Crystal & Space group & Functional & Density [g/cm³] & Energy above competing phases [meV/atom] & Cohesive energy [eV/atom] & observed \\
\hline
ClO3F & R3m & r2SCAN+rVV10 & 2.16 & 77 & 2.34 & ClO3F (tetragonal): density 2.19 g/cm³ (powder, low-temperature solid) \\